Simulation summary

RPBE predicts that Os(0001), 50 °C, 1000 Pa (remark: counted from water less hydrogen) has a ΔE_O of -0.02 eV.